Computed values

Q: What does PBEsol give for the point defect Sn_Pb in tetragonal GeLi2PbSe4 (I-4, #82) (1 in 4)?
A: The substitution energy E_sub is 0.3 eV.

Task: estimate the LDA result for the point defect Co_Si (next to 1 Si and 3 Sn) in trigonal CSi3Sn2 (P3m1, #156) (1 in 12) (remark: doubtful: it includes the strain energy of another functional's geometry).
Answer: substitution energy E_sub 1.0 eV

Q: What does PET-OMat-S (machine-learned potential) give for the point defect Sn_Al (site 3 of 3) in trigonal ordered Ga0.625Al0.375Se (P3m1, #156) (1 in 9) (remark: doubtful: it includes the strain energy of another functional's geometry)?
A: The substitution energy E_sub is 1.5 eV.

Q: What does r²SCAN give for the point defect C_N in hexagonal NW (P6_3mc, #186) (1 in 18)?
A: The substitution energy E_sub is 1.4 eV.